Within harmonic transition-state theory on optB88-vdW//rev-vdW-DF2, the reaction CH3CHCH* → CH3CCH* + H* on Ru(0001) (remark: the same calculation in rev-vdW-DF2 missed its lab check on barriers) is found to have a log10(k1/s⁻¹), forward step, T = 200 °C of 9.4, a log10(k1/s⁻¹), forward step, T = 300 °C of 10.0, a log10(k1/s⁻¹), forward step, T = 400 °C of 10.5 and a common logarithm of the rate constant of the back reaction in s⁻¹ per site, at 300 °C and unit coverages of 5.1. C₂H₂* dissociation to 2 CH* on Ir(111) pre-covered with 16.5 Si atoms/nm² (1.03 nm² cell) was studied in harmonic transition-state theory on RPBE//rev-vdW-DF2 (remark: the layer has a lower arrangement that the search missed; the surface itself rearranges; the layer is metastable), where its base-10 logarithm of the reactive sticking coefficient at 300 °C equals 0.0. Within rev-vdW-DF2//r2SCAN+rVV10, the reaction Hf(NMe2)4 → C8H23HfN4* + H* (by C-H scission; Hf(NMe2)4 = tetrakis(dimethylamido)hafnium) at a full inhibitor layer of aniline (bound by aniline → C6H6N* + ½ H2; 4.3 per nm²), less one molecule per cell, on clean NiAl(110) (0.92 nm² cell) (remark: not checked against measurements; a product has no bond to the surface, and might desorb) is found to have a reaction energy to the adsorbed products, relative to the separated reactants of 0.08 eV. CH₃C* + O* -> CH₂C* + OH* on Cu (111) was studied in RPBE//rev-vdW-DF2 (remark: not checked against measurements), where its ΔEr (each adsorbed species calculated separately) equals -0.14 eV. A Zn atom (bonded to 5 O at 1.92 to 2.28 Å) in a-In–Ga–Zn–O with cation ratio In:Ga:Zn = 4:1:1 (defect-free, quenched sample 4) was studied in r2SCAN with semicore states (remark: such values missed their lab check; a learned potential made the glass), where its ⁶⁷Zn NQCC (C_Q) equals -26.3 MHz. the aqueous reaction C2H10O3Si3 (SMILES C[Si]1(C)O[SiH2]O[SiH2]O1) + HF → SiF(CH3)2(OSiH2OSiH2OH) (undissociated molecules at 1 mol/L in pure water, no explicit solvent) was studied in DLPNO-CCSD(T)/CBS//B3LYP-D4 plus ωB97M-V/SMD solvation (remark: checked against only a few measurements; the continuum hydrates HF too weakly), where its free-energy change ΔG from reactants to products at 25 °C equals -20.1 kJ/mol. Within harmonic transition-state theory on rev-vdW-DF2, NH₂N* dissociation to NH₂* + N* at the (111) surface of molybdenum (remark: this method missed its lab check on barriers; a lower minimum than the products' lies just after the saddle) is found to have a common logarithm of the rate constant of the back reaction in s⁻¹ per site, at 300 °C and unit coverages of -7.6. Within r2SCAN, an O atom (bonded to 2 In and 1 Zn; 2.02 Å from the defect) at interstitial H (charge +1; as a hydroxyl; nearest metals Zn at 2.4 Å, Zn at 2.4 Å, Zn at 2.4 Å, Ga at 2.4 Å and In at 2.7 Å) in low-density amorphous InGaZnO₄ (5.53 g/cm³) (remark: not checked against measurements; a learned potential made the glass; without the cell's charged background, about 0.2 eV higher per unit of positive charge; with the core hole its sign may differ) is found to have an initial-state O 1s core-level shift (CLS) from the mean O binding energy in the defect-free film of -0.23 eV and an initial-state O 1s core-level binding energy shift relative to the same atom in the defect-free structure of 0.26 eV. The band of the symmetric C-H stretch of CH3 bonded to Si (the higher in wavenumber of 2 such; one mode per cell) at the reacting site after the step O-H* + SiMe2(NMe2)2 → O-SiMe2(NMe2)* + HNMe2 on hydroxylated monoclinic HfO2(-111), with 2.3 terminal OH and 2.3 bridging OH per nm² (1.3 nm² cell) was studied in r2SCAN+rVV10 (remark: not checked against measurements; the product may have lower forms), where its IR intensity per cell with the field normal to the surface equals 4.8 km/mol. Tricarbonyl(trimethylenemethane)ruthenium adsorbed on a full inhibitor layer of trimethoxy(propyl)silane (bound by Si(nPr)(OMe)3 → SiC6H15O3* + ½ H2; 1.8 per nm²) on bare Pt(111) (1.67 nm² cell) was studied in transition-state theory on optB88-vdW//r2SCAN+rVV10 (remark: not checked against measurements; with estimated vibrations), where its Arrhenius desorption activation energy of the intact molecule at 250 °C equals 0.60 eV, its log10 of the molecular desorption rate constant in s⁻¹ at 150 °C equals 10.4, its log10 of the molecular desorption rate constant in s⁻¹ at 250 °C equals 11.8 and its log10 of the molecular desorption rate constant in s⁻¹ at 350 °C equals 12.7. The band of the bend of SiH bonded to three Si (2 modes per cell) at the reacting site after the step H2Se(g) → SeH* + H* (at the two atoms of one dimer (bare Si and bare Si)) on otherwise Cl-covered Si(001)-2×1 (2.4 nm² cell) was studied in PBEsol (remark: not checked against measurements; the product may have lower forms), where its IR intensity per cell with the field normal to the surface equals 0.0 km/mol. The reaction O(surface) + 2 HCl(g) → 2 Cl(surface) + H2O(g) on initially bare RuO₂(110), after replacing 0.9 O per nm² by 2 Cl each (1.18 nm² cell) was studied in r2SCAN+rVV10 (remark: not checked against measurements), where its average reaction energy from zero to this coverage equals -2.40 eV. Within HSE06, Co interstitial within a freestanding 1T-PtSe₂ monolayer (remark: depends on the cell's size; a hybrid suits the metal reservoir poorly; not checked against measurements) is found to have an E_f (q = 0) vs. hcp Co of 1.09 eV. A surface Al atom (bonded to 6 Ru and 3 Al, and to C and Ru of the adsorbate; level with the adsorbate-free surface's top heavy atom) beside intact adsorbed tricarbonyl(1,3-cyclohexadiene)ruthenium on clean RuAl(110) (coverage 1.00 per nm²) was studied in RPBE ΔSCF on r2SCAN+rVV10 geometries (remark: its lab check passed, but had no case like this), where its Al 2p3/2 binding energy shift relative to the substrate peak equals 0.42 eV. Within scalar-relativistic ωB97M-V, a free pair of neutral nitrogen and antimony atoms (lowest electronic state found, relative to the separate atoms) (remark: not checked against measurements) is found to have a pair interaction energy at an interatomic distance of 0.45 Å of 1015.7 eV, a pair interaction energy at an interatomic distance of 0.5 Å of 753.9 eV, a pair interaction energy at an interatomic distance of 0.6 Å of 425.8 eV, a pair interaction energy at an interatomic distance of 0.7 Å of 251.3 eV, a pair interaction energy at an interatomic distance of 0.8 Å of 155.0 eV and a pair interaction energy at an interatomic distance of 0.9 Å of 98.84 eV. An O atom (bonded to 3 In and 1 Zn at 2.02 to 2.17 Å) in a-In–Ga–Zn–O with cation ratio In:Ga:Zn = 1:1:2 (defect-free, quenched sample 2) was studied in r2SCAN (remark: such values missed their lab check; a learned potential made the glass), where its ¹⁷O C_Q equals -1.02 MHz and its electric-field-gradient (EFG) asymmetry η equals 0.76. the CH₃CO adsorbate on the Ni/Si-terminated NiSi(111) facet was studied in rev-vdW-DF2, where its nearest-neighbour C_ads–Si_surf distance equals 1.96 Å, its nearest-neighbour O_ads–Si_surf distance equals 1.70 Å, its C–H bond distance in the adsorbate equals 1.10 Å, its C–C bond length in the adsorbate equals 1.51 Å and its C–O bond distance in the adsorbate equals 1.45 Å. Within r2SCAN-D4/SMD//B3LYP-D4 with 12 explicit outer waters, the aqueous deprotonation with ligand loss [VO(OH)(H₂O)₄]⁺ → [VO(OH)₂(H₂O)₂] + H₂O + H⁺ (remark: the same calculation in ωB97M-V/SMD missed its lab check; the method's mean absolute error on like measurements is 2.6 log units) is found to have a pKa (25 °C) of 2.3. Within r2SCAN+rVV10//rev-vdW-DF2, *SiH₃SiH₂SiH₂ decomposition to *SiH₃SiH₂ + *SiH₂ over the Si-terminated (021) facet of ZrSi₂ (lattice constants c < a < b) (remark: the same calculation in rev-vdW-DF2 missed its lab check) is found to have a transition-state energy relative to the adsorbed reactant of 0.71 eV. the reaction GeH₃I(g) + e⁻ → GeH₃⁺(g) + I⁻(g) + e⁻ was studied in B2GP-PLYP-D3(BJ)//ωB97X-D3(BJ) (remark: not checked against measurements), where its thermochemical threshold at 0 K equals 7.84 eV. An O atom (bonded to 1 In, 1 Ga and 2 Zn at 1.84 to 2.27 Å) in a-In–Ga–Zn–O with cation ratio In:Ga:Zn = 2:1:2 (defect-free, quenched sample 1) was studied in HSE06 on r2SCAN geometries (remark: such values missed their lab check; a learned potential made the glass), where its ¹⁷O C_Q equals -4.11 MHz. Within r2SCAN+rVV10, a short-circuited Ru(0001)/Hf₀.₅Zr₀.₅O₂(111)/Ru(0001) capacitor with a polar Pca2_1 film (6 cation planes thick, ordered alloy, hcp Ru strained to fit the film, abrupt single-domain model, polarization counted from cubic fluorite, with 1/2 O removed for each outermost cation at its top interface) (remark: not checked against measurements) is found to have a ΔΦBn (mean of top and bottom interfaces, up minus down polarization) of -0.15 eV, an energy of the up-polarized state relative to the down-polarized state of -0.15 J/m² and a top-electrode bias that makes the up and down polarization states degenerate, to first order of 0.22 V. Within PBE0-D3(BJ)//ωB97X-D3(BJ), dissociative electron ionisation of isolated MoCl₂(NH₂) (products: MoCl₂, NH₂⁺, 2 e⁻) (remark: not checked against measurements) is found to have a thermochemical threshold at 0 K of 14.70 eV. N-doped 4H-SiC (P6₃mc, 1.0×10²¹ cm⁻³, 2.08% of C sites substituted) (periodic array of neutral dopants, site beside 4 Si (quasi-cubic), at the undoped r2SCAN lattice, site symmetry 3m) was studied in r2SCAN (remark: not checked against measurements; another form is close in energy, and other methods may prefer it), where its mean NN distance dNN of N equals 1.914 Å, its length of the shortest bond to nitrogen equals 1.913 Å, its maximum nearest-neighbour distance of N equals 1.914 Å, its deviation of the nitrogen position from the ideal site equals 0.00 Å, its average distance from the original host atom to its nearest neighbors before substitution equals 1.887 Å and its mean Δa/a0 (free cell) equals -0.069 %.